Relaxed structures from a DFT study of interstitial Cr in Mg3CdTe4 (P-43m)

They can include metastable forms and reference structures, such as a clean host or a free molecule. Learned potentials proposed many of the starting structures, and made any amorphous part.

A periodic cell (Cd6CrMg18Te24, atomic moments summing to 3.3 μB), relaxed in r2SCAN+rVV10:
49
Lattice="6.4584 -6.4584 6.4584 6.4584 -6.4584 -6.4584 6.4584 12.9167 0" pbc="T T T"
Te 11.133 -1.772 -4.877
Te 11.205 4.709 -4.896
Te 7.99 -4.949 -4.782
Mg 9.625 -0.062 -3.31
Mg 9.619 6.378 -3.319
Mg 9.66 -6.517 -3.223
Mg 6.371 -3.285 -3.25
Mg 12.84 3.316 -3.14
Te 8.053 4.678 -1.799
Te 11.237 -4.853 -1.662
Te 8.023 -1.668 -1.698
Te 14.498 -1.694 -1.71
Te 11.243 1.56 -1.704
Te 4.739 1.663 -1.707
Te 11.185 8.023 -1.672
Te 11.341 -11.311 -1.566
Te 14.502 4.871 -1.552
Cr 5.498 5.364 -0.976
Cd 12.838 -6.553 -0.078
Mg 9.621 -3.251 -0.06
Mg 16.087 -3.348 -0.114
Mg 3.298 -3.136 -0.068
Cd 12.879 -0.063 -0.065
Cd 6.438 0.053 -0.125
Mg 9.649 3.187 -0.092
Mg 3.053 3.091 0.02
Mg 16.102 3.186 -0.02
Cd 12.844 6.492 0.034
Cd 6.443 12.789 0.003
Cd 6.988 6.867 0.514
Te 14.502 -4.938 1.515
Te 8.039 1.641 1.542
Te 11.219 -8.127 1.619
Te 8.04 -4.805 1.619
Te 11.221 -1.669 1.575
Te 4.87 -1.549 1.578
Te 14.499 1.574 1.569
Te 11.214 4.788 1.593
Te 8.501 8.522 2.055
Mg 12.891 -3.337 3.06
Mg 9.578 -0.018 3.119
Mg 9.615 -6.475 3.184
Mg 6.39 -3.235 3.194
Mg 12.839 3.137 3.157
Mg 6.381 3.176 3.151
Mg 9.767 6.405 3.325
Te 11.223 1.515 4.727
Te 14.492 4.753 4.749
Te 8.064 -1.687 4.776

A periodic cell (Cd6CrMg18Te24, charge +1, atomic moments summing to 3.9 μB), relaxed in r2SCAN+rVV10 with forces of up to 0.18 eV/Å left:
49
Lattice="6.4584 -6.4584 6.4584 6.4584 -6.4584 -6.4584 6.4584 12.9167 0" pbc="T T T"
Te 11.309 4.798 -4.88
Te 8.088 -4.849 -4.846
Mg 9.668 -6.486 -3.253
Mg 6.469 -3.247 -3.26
Mg 9.664 -0.025 -3.275
Mg 12.926 3.208 -3.275
Mg 9.776 6.42 -3.256
Te 4.834 -4.836 -1.66
Te 11.248 -4.836 -1.654
Te 14.549 -1.676 -1.684
Te 8.086 -1.639 -1.659
Te 4.794 1.625 -1.674
Te 11.258 1.63 -1.696
Te 8.14 4.736 -1.673
Te 14.546 4.78 -1.656
Cd 12.862 -6.506 -0.054
Cd 6.408 -0.03 -0.059
Cd 12.91 -0.01 -0.138
Cd 12.929 6.44 -0.051
Mg 9.715 -9.691 -0.037
Mg 9.613 -3.288 -0.047
Mg 16.086 -3.214 0.034
Mg 3.205 3.201 -0.031
Cd 6.463 6.419 -0.004
Mg 9.691 9.666 -0.03
Mg 9.727 3.135 0.053
Te 11.266 -8.122 1.623
Te 14.519 -4.878 1.576
Te 8.061 -4.843 1.624
Te 4.801 -1.646 1.602
Te 11.251 -1.619 1.597
Te 8.024 1.615 1.598
Te 14.531 1.59 1.625
Te 4.803 4.808 1.587
Te 11.273 4.823 1.591
Te 8.089 8.064 1.586
Mg 9.674 -6.473 3.192
Mg 6.411 -3.251 3.195
Mg 12.89 -3.307 3.166
Mg 9.562 -0.012 3.21
Mg 6.409 3.211 3.2
Mg 12.904 3.289 3.205
Mg 9.674 6.44 3.194
Cr 12.912 -0.075 3.319
Te 8.052 -1.678 4.799
Te 11.231 1.643 4.785
Te 14.562 4.806 4.799
Te 11.26 8.057 4.8
Cd 6.478 -6.461 6.407

A periodic cell (Cd6CrMg18Te24, charge +3, net moment 3 μB), relaxed in HSE06:
49
Lattice="6.4584 -6.4584 6.4584 6.4584 -6.4584 -6.4584 6.4584 12.9167 0" pbc="T T T"
Te 11.293 4.848 -4.761
Te 8.158 -4.693 -4.727
Te 11.258 -1.725 -4.735
Mg 9.696 -6.609 -3.253
Mg 6.204 -3.219 -3.256
Mg 9.701 0.177 -3.253
Cr 9.693 -3.19 -3.168
Mg 12.929 3.239 -3.217
Mg 9.642 6.474 -3.229
Te 11.311 -4.76 -1.75
Te 8.064 -1.644 -1.72
Te 4.834 1.624 -1.697
Te 11.299 -11.201 -1.628
Te 8.08 -8.082 -1.633
Te 1.677 -1.641 -1.628
Te 14.633 -1.585 -1.609
Te 11.321 1.646 -1.632
Te 8.112 4.766 -1.64
Te 11.234 8.067 -1.611
Mg 3.246 3.245 -0.166
Cd 6.724 6.681 -0.226
Mg 16.192 -3.181 0.023
Cd 12.96 0.026 -0.019
Mg 16.081 3.218 -0.003
Mg 9.776 3.264 -0.006
Cd 12.899 6.447 -0.017
Mg 9.67 9.657 0.021
Cd 13.093 -6.613 0.131
Mg 9.699 -3.218 0.103
Cd 6.325 0.154 0.119
Te 11.198 -8.026 1.573
Te 8.071 -4.822 1.592
Te 14.532 -4.761 1.6
Te 4.857 -1.671 1.601
Te 11.322 -1.61 1.593
Te 8.196 1.598 1.57
Te 14.537 1.641 1.645
Te 11.317 4.84 1.649
Te 8.109 8.091 1.696
Mg 9.627 -6.422 3.208
Mg 6.493 -3.24 3.203
Mg 12.898 -3.192 3.208
Mg 9.773 0.003 3.204
Mg 6.747 3.247 3.202
Mg 12.926 3.237 3.225
Mg 9.762 6.475 3.234
Te 8.111 -1.599 4.752
Te 11.273 1.655 4.843
Cd 12.677 6.231 6.217

A periodic cell (Cd6CrMg18Te24, charge +2, net moment 4 μB), relaxed in HSE06:
49
Lattice="6.4584 -6.4584 6.4584 6.4584 -6.4584 -6.4584 6.4584 12.9167 0" pbc="T T T"
Te 8.07 -4.872 -4.806
Te 11.304 -1.643 -4.8
Te 11.266 4.788 -4.796
Mg 9.698 -6.646 -3.276
Mg 6.286 -3.267 -3.273
Cr 9.692 -3.264 -3.269
Mg 9.684 0.128 -3.272
Mg 12.918 3.196 -3.241
Mg 9.646 6.423 -3.239
Te 11.316 -4.868 -1.75
Te 8.061 -1.643 -1.744
Te 4.808 1.607 -1.689
Te 14.597 -1.633 -1.648
Te 11.303 1.614 -1.642
Te 8.085 4.749 -1.645
Te 14.543 4.777 -1.649
Te 11.255 8.026 -1.645
Te 8.116 11.248 -1.646
Mg 3.236 3.198 -0.076
Cd 6.618 6.56 -0.119
Mg 9.695 -3.256 -0.005
Mg 16.171 -3.23 -0.025
Cd 12.945 -0.018 -0.03
Cd 6.363 0.081 0.046
Mg 9.741 3.224 -0.017
Mg 16.105 3.171 -0.02
Cd 12.909 6.408 -0.031
Mg 9.677 9.624 -0.024
Cd 13.041 -6.615 0.056
Te 11.221 -8.084 1.571
Te 8.096 -4.855 1.56
Te 14.514 -4.796 1.573
Te 4.867 -1.715 1.569
Te 11.29 -1.658 1.565
Te 8.159 1.574 1.575
Te 14.539 1.598 1.629
Te 11.308 4.799 1.63
Te 8.121 8.066 1.666
Mg 9.641 -6.468 3.194
Mg 6.494 -3.289 3.185
Mg 12.883 -3.227 3.193
Mg 9.743 -0.039 3.192
Mg 6.639 3.209 3.186
Mg 12.92 3.196 3.219
Mg 9.748 6.436 3.221
Te 4.853 -4.813 4.821
Te 8.122 -1.669 4.76
Te 11.277 1.598 4.821
Cd 12.785 6.287 6.338

A periodic cell (Cd6CrMg18Te24, charge +1, net moment 5 μB), relaxed in HSE06:
49
Lattice="6.4584 -6.4584 6.4584 6.4584 -6.4584 -6.4584 6.4584 12.9167 0" pbc="T T T"
Te 8.069 -4.885 -4.889
Te 8.095 1.628 -4.853
Te 11.275 4.789 -4.829
Mg 9.689 -6.545 -3.26
Mg 6.406 -3.269 -3.26
Cr 9.699 -3.27 -3.257
Mg 9.694 0.023 -3.26
Mg 9.676 6.434 -3.256
Mg 12.917 3.199 -3.247
Te 14.568 -1.652 -1.66
Te 4.826 1.603 -1.686
Te 11.291 1.605 -1.655
Te 8.106 4.773 -1.665
Te 14.553 4.788 -1.658
Te 11.281 8.048 -1.658
Te 11.324 -4.892 -1.641
Te 8.065 -1.635 -1.645
Mg 3.233 3.2 -0.08
Cd 6.562 6.52 -0.112
Mg 9.697 -3.259 0.006
Mg 16.154 -3.245 -0.03
Cd 12.934 -0.022 -0.034
Mg 9.716 3.21 -0.023
Mg 16.132 3.189 -0.025
Cd 12.917 6.416 -0.035
Mg 9.692 9.64 -0.03
Cd 13.008 -6.578 0.055
Cd 6.387 0.054 0.051
Te 11.263 -8.123 1.604
Te 8.095 -4.864 1.59
Te 4.832 -1.687 1.601
Te 11.294 -1.654 1.593
Te 8.123 1.609 1.606
Te 14.55 1.604 1.61
Te 4.856 4.824 1.572
Te 11.295 4.798 1.613
Te 8.108 8.072 1.633
Mg 9.673 -6.484 3.195
Mg 6.476 -3.275 3.188
Mg 12.911 -3.242 3.194
Mg 9.714 -0.03 3.192
Mg 6.518 3.208 3.202
Mg 12.921 3.199 3.196
Mg 9.71 6.427 3.204
Te 8.103 -1.662 4.767
Te 11.276 1.613 4.796
Te 14.571 4.78 4.793
Te 11.287 8.084 4.795
Cd 12.828 6.332 6.343

A periodic cell (Cd6CrMg18Te24, net moment 4 μB), relaxed in HSE06:
49
Lattice="6.4584 -6.4584 6.4584 6.4584 -6.4584 -6.4584 6.4584 12.9167 0" pbc="T T T"
Cd 12.908 6.441 -6.45
Te 11.344 -1.545 -4.815
Te 8.074 1.613 -4.764
Te 11.182 4.804 -4.804
Te 8.367 -4.585 -4.585
Mg 12.872 3.264 -3.26
Mg 6.401 -3.218 -3.201
Mg 12.898 -3.214 -3.232
Mg 9.704 0.006 -3.198
Mg 9.631 6.434 -3.225
Mg 9.752 -6.44 -3.099
Te 1.897 -1.872 -1.881
Te 17.672 1.638 -1.666
Te 11.343 7.981 -1.651
Te 11.365 -4.818 -1.563
Te 8.089 -1.642 -1.631
Te 14.537 -1.647 -1.639
Te 4.768 1.583 -1.589
Te 11.295 1.644 -1.62
Te 8.045 4.81 -1.618
Te 14.559 4.796 -1.645
Cd 13.01 -6.483 -0.006
Mg 9.687 -3.24 -0.005
Mg 16.087 -3.238 0.037
Cr 2.684 -0.027 0.025
Cd 6.544 0.011 0.012
Cd 12.92 -0.016 -0.007
Mg 9.693 3.246 -0.014
Mg 16.116 3.188 -0.003
Mg 3.29 3.36 0.019
Cd 12.968 6.4 0.016
Cd 6.49 6.524 -0.012
Mg 9.769 9.562 -0.041
Te 11.339 -8.126 1.545
Te 8.079 -4.812 1.633
Te 4.788 -1.591 1.592
Te 11.271 -1.643 1.633
Te 14.508 1.62 1.642
Te 8.104 1.668 1.645
Te 11.256 4.843 1.637
Te 8.092 8.137 1.63
Mg 9.747 -6.486 3.089
Mg 6.408 -3.26 3.245
Mg 12.875 -3.237 3.242
Mg 9.7 0.014 3.213
Mg 12.841 3.205 3.208
Mg 9.642 6.47 3.226
Te 8.11 -1.652 4.767
Te 11.242 1.646 4.848

A periodic cell (Cd6CrMg18Te24, charge +4, net moment 2 μB), relaxed in HSE06:
49
Lattice="6.4584 -6.4584 6.4584 6.4584 -6.4584 -6.4584 6.4584 12.9167 0" pbc="T T T"
Te 8.206 -4.704 -4.776
Te 11.203 -1.711 -4.762
Te 11.284 4.834 -4.757
Mg 9.683 -6.689 -3.253
Mg 6.197 -3.259 -3.254
Cr 9.704 -3.216 -3.275
Mg 9.712 0.263 -3.239
Mg 12.93 3.239 -3.222
Mg 9.651 6.468 -3.235
Te 11.211 -4.708 -1.793
Te 8.188 -1.73 -1.798
Te 4.863 1.601 -1.73
Te 11.291 -11.214 -1.625
Te 1.68 -1.66 -1.625
Te 14.616 -1.563 -1.599
Te 11.338 1.666 -1.606
Te 8.113 4.779 -1.636
Te 14.526 4.818 -1.615
Te 11.249 8.043 -1.606
Mg 3.254 3.257 -0.278
Cd 6.788 6.774 -0.298
Mg 16.188 -3.165 0.01
Cd 12.966 0.041 0.004
Mg 16.071 3.187 -0.009
Mg 9.787 3.302 -0.01
Cd 12.895 6.432 0
Mg 9.676 9.641 0.004
Mg 9.698 -3.218 0.181
Cd 13.193 -6.737 0.285
Cd 6.203 0.302 0.288
Te 11.187 -8.069 1.59
Te 8.075 -4.848 1.609
Te 14.526 -4.732 1.596
Te 4.871 -1.705 1.597
Te 11.319 -1.586 1.61
Te 8.208 1.643 1.587
Te 14.542 1.638 1.663
Te 11.312 4.848 1.666
Te 8.117 8.105 1.697
Mg 9.621 -6.452 3.219
Mg 6.494 -3.277 3.214
Mg 12.904 -3.159 3.211
Mg 9.772 0.026 3.212
Mg 12.924 3.239 3.216
Mg 6.746 3.281 3.216
Mg 9.749 6.478 3.23
Te 8.078 -1.572 4.725
Te 11.262 1.676 4.838
Cd 12.616 6.156 6.161

A periodic cell (Cd6CrMg18Te24, charge +3, net moment 3 μB), relaxed in DD-RSH-CAM:
49
Lattice="6.4584 -6.4584 6.4584 6.4584 -6.4584 -6.4584 6.4584 12.9167 0" pbc="T T T"
Te 8.148 -4.715 -4.763
Te 11.268 -1.697 -4.777
Te 11.291 4.844 -4.757
Mg 6.213 -3.213 -3.251
Mg 9.695 0.173 -3.252
Mg 9.707 -6.605 -3.246
Mg 12.93 3.237 -3.214
Mg 9.641 6.473 -3.229
Cr 9.708 -3.188 -3.149
Te 11.332 -4.796 -1.708
Te 8.048 -1.62 -1.688
Te 4.833 1.626 -1.703
Te 11.291 -11.194 -1.635
Te 8.085 -8.083 -1.638
Te 1.685 -1.648 -1.634
Te 14.63 -1.594 -1.619
Te 11.316 1.645 -1.636
Te 8.118 4.762 -1.646
Te 11.234 8.07 -1.618
Mg 3.248 3.25 -0.187
Cd 6.724 6.683 -0.236
Mg 16.186 -3.184 0.023
Cd 12.959 0.022 -0.017
Mg 16.084 3.224 -0.002
Mg 9.771 3.261 -0.005
Cd 12.9 6.449 -0.013
Mg 9.675 9.659 0.022
Cd 13.092 -6.613 0.134
Mg 9.702 -3.222 0.107
Cd 6.321 0.163 0.129
Te 11.199 -8.037 1.583
Te 8.074 -4.819 1.599
Te 14.54 -4.759 1.607
Te 4.85 -1.673 1.607
Te 11.319 -1.613 1.599
Te 8.196 1.61 1.581
Te 14.543 1.646 1.647
Te 11.311 4.837 1.652
Te 8.111 8.095 1.696
Mg 9.632 -6.423 3.205
Mg 6.493 -3.235 3.203
Mg 12.9 -3.194 3.205
Mg 9.769 0.005 3.205
Mg 6.722 3.242 3.205
Mg 12.925 3.237 3.223
Mg 9.76 6.475 3.234
Te 8.112 -1.6 4.746
Te 11.268 1.665 4.835
Cd 12.668 6.223 6.202

A periodic cell (Cd6CrMg18Te24, charge +2, net moment 4 μB), relaxed in DD-RSH-CAM:
49
Lattice="6.4584 -6.4584 6.4584 6.4584 -6.4584 -6.4584 6.4584 12.9167 0" pbc="T T T"
Te 8.069 -4.876 -4.827
Te 11.307 -1.638 -4.825
Te 11.265 4.781 -4.8
Mg 9.697 -6.651 -3.271
Mg 6.281 -3.27 -3.268
Cr 9.695 -3.263 -3.269
Mg 9.687 0.136 -3.268
Mg 12.919 3.197 -3.244
Mg 9.649 6.42 -3.245
Te 11.321 -4.873 -1.724
Te 8.059 -1.64 -1.722
Te 4.815 1.606 -1.698
Te 8.092 4.748 -1.653
Te 8.118 11.239 -1.656
Te 14.602 -1.636 -1.65
Te 11.302 1.623 -1.643
Te 14.546 4.769 -1.65
Te 11.245 8.029 -1.648
Mg 3.235 3.199 -0.109
Cd 6.626 6.571 -0.139
Mg 9.694 -3.258 0.031
Mg 16.17 -3.234 -0.025
Cd 12.947 -0.016 -0.03
Mg 9.739 3.228 -0.017
Mg 16.109 3.168 -0.02
Cd 12.907 6.407 -0.031
Mg 9.677 9.629 -0.025
Cd 13.046 -6.622 0.073
Cd 6.357 0.09 0.063
Te 11.22 -8.098 1.581
Te 8.092 -4.858 1.577
Te 14.522 -4.797 1.579
Te 4.86 -1.718 1.579
Te 11.293 -1.656 1.578
Te 8.161 1.584 1.582
Te 14.546 1.603 1.633
Te 11.302 4.796 1.633
Te 8.124 8.074 1.662
Mg 9.644 -6.475 3.195
Mg 6.488 -3.289 3.19
Mg 12.89 -3.227 3.192
Mg 9.741 -0.035 3.194
Mg 6.642 3.212 3.19
Mg 12.921 3.196 3.211
Mg 9.743 6.437 3.215
Te 4.842 -4.814 4.81
Te 8.116 -1.666 4.754
Te 11.274 1.61 4.81
Cd 12.774 6.276 6.319

A periodic cell (Cd6CrMg18Te24, charge +1, net moment 5 μB), relaxed in DD-RSH-CAM:
49
Lattice="6.4584 -6.4584 6.4584 6.4584 -6.4584 -6.4584 6.4584 12.9167 0" pbc="T T T"
Te 8.064 -4.89 -4.892
Te 8.099 1.628 -4.849
Te 11.273 4.783 -4.83
Mg 9.687 -6.548 -3.257
Mg 6.4 -3.273 -3.255
Cr 9.699 -3.266 -3.26
Mg 9.699 0.03 -3.255
Mg 12.919 3.198 -3.251
Mg 9.68 6.433 -3.26
Te 14.572 -1.655 -1.659
Te 4.825 1.607 -1.69
Te 11.292 1.613 -1.656
Te 8.111 4.774 -1.671
Te 14.553 4.781 -1.661
Te 11.272 8.05 -1.657
Te 11.329 -4.891 -1.637
Te 8.062 -1.633 -1.641
Mg 3.235 3.199 -0.085
Cd 6.564 6.522 -0.118
Mg 9.695 -3.26 0.017
Mg 16.154 -3.248 -0.029
Cd 12.934 -0.022 -0.032
Mg 9.714 3.211 -0.025
Mg 16.133 3.188 -0.026
Cd 12.916 6.416 -0.032
Mg 9.691 9.645 -0.028
Cd 13.009 -6.579 0.055
Cd 6.386 0.055 0.052
Te 11.261 -8.13 1.61
Te 8.095 -4.86 1.601
Te 4.829 -1.687 1.607
Te 11.293 -1.658 1.6
Te 8.124 1.613 1.608
Te 14.556 1.606 1.614
Te 4.862 4.83 1.567
Te 11.289 4.796 1.615
Te 8.112 8.075 1.63
Mg 9.675 -6.487 3.196
Mg 6.471 -3.275 3.192
Mg 12.914 -3.242 3.194
Mg 9.714 -0.028 3.194
Mg 6.525 3.211 3.203
Mg 12.921 3.199 3.19
Mg 9.704 6.426 3.2
Te 8.107 -1.667 4.764
Te 11.276 1.621 4.79
Te 14.573 4.773 4.785
Te 11.278 8.083 4.787
Cd 12.826 6.328 6.338

A periodic cell (Cd6CrMg18Te24, net moment 4 μB), relaxed in DD-RSH-CAM:
49
Lattice="6.4584 -6.4584 6.4584 6.4584 -6.4584 -6.4584 6.4584 12.9167 0" pbc="T T T"
Cd 12.894 6.44 -6.449
Te 11.342 -1.547 -4.81
Te 8.078 1.615 -4.763
Te 11.17 4.79 -4.79
Te 8.359 -4.573 -4.573
Mg 12.872 3.26 -3.257
Mg 6.4 -3.21 -3.192
Mg 12.899 -3.213 -3.233
Mg 9.704 0.006 -3.198
Mg 9.628 6.433 -3.224
Mg 9.754 -6.436 -3.096
Te 17.659 1.649 -1.677
Te 14.563 4.794 -1.651
Te 11.339 7.984 -1.655
Te 11.364 -4.811 -1.564
Te 14.54 -1.653 -1.642
Te 8.094 -1.639 -1.63
Te 4.776 1.601 -1.606
Te 11.289 1.647 -1.623
Te 8.048 4.806 -1.618
Cd 13.011 -6.483 -0.005
Mg 9.687 -3.238 -0.005
Mg 16.085 -3.24 0.036
Cr 2.71 -0.025 0.023
Cd 6.541 0.013 0.013
Cd 12.919 -0.018 -0.009
Mg 9.692 3.245 -0.013
Mg 16.113 3.19 -0.003
Mg 3.291 3.362 0.023
Cd 12.967 6.4 0.016
Cd 6.488 6.524 -0.013
Mg 9.769 9.561 -0.043
Te 11.336 -8.13 1.547
Te 8.086 -4.811 1.636
Te 4.795 -1.608 1.609
Te 11.266 -1.646 1.635
Te 14.511 1.619 1.64
Te 8.107 1.672 1.649
Te 11.251 4.839 1.64
Te 8.095 8.141 1.632
Mg 9.749 -6.488 3.088
Mg 12.884 -3.229 3.233
Mg 9.7 0.015 3.212
Mg 12.838 3.195 3.2
Mg 9.638 6.468 3.224
Mg 6.418 -3.265 3.251
Te 8.346 -8.341 4.565
Te 8.118 -1.654 4.766
Te 11.236 1.648 4.843

A periodic cell (Cd6CrMg18Te24, charge +4, net moment 2 μB), relaxed in DD-RSH-CAM with forces of up to 0.12 eV/Å left:
49
Lattice="6.4584 -6.4584 6.4584 6.4584 -6.4584 -6.4584 6.4584 12.9167 0" pbc="T T T"
Te 8.088 -4.835 -4.795
Te 11.304 -1.592 -4.801
Te 11.297 4.823 -4.786
Mg 9.731 -6.589 -3.255
Mg 6.306 -3.223 -3.255
Cr 9.727 -3.233 -3.257
Mg 9.69 0.173 -3.246
Mg 12.943 3.234 -3.225
Mg 9.645 6.358 -3.222
Te 11.331 -4.822 -1.686
Te 8.072 -1.608 -1.708
Te 4.816 1.635 -1.682
Te 8.098 -8.086 -1.623
Te 1.671 -1.628 -1.646
Te 14.643 -1.591 -1.62
Te 11.317 1.689 -1.601
Te 8.055 4.776 -1.622
Te 11.191 8.077 -1.644
Mg 3.238 3.249 -0.112
Cd 6.594 6.61 -0.106
Mg 9.7 -9.699 -0.029
Cd 6.479 -6.457 -0.038
Mg 9.704 -3.202 0.02
Mg 16.191 -3.219 0.007
Cd 12.935 -0.029 -0.044
Mg 9.709 3.267 -0.004
Mg 9.663 9.691 0.027
Cd 13.035 -6.565 0.063
Cd 6.393 0.116 0.05
Te 11.232 -8.062 1.595
Te 8.086 -4.792 1.605
Te 14.532 -4.767 1.595
Te 4.871 -1.659 1.582
Te 11.289 -1.61 1.624
Te 8.155 1.635 1.606
Te 11.29 4.854 1.648
Te 14.569 1.673 1.662
Te 8.118 8.102 1.681
Mg 9.671 -6.452 3.195
Mg 6.475 -3.206 3.216
Mg 12.905 -3.223 3.195
Mg 9.715 0.024 3.225
Mg 6.628 3.265 3.208
Mg 9.755 6.532 3.25
Mg 12.91 3.241 3.259
Te 4.874 -4.772 4.834
Te 8.117 -1.619 4.771
Te 11.281 1.651 4.824
Cd 12.813 6.34 6.349
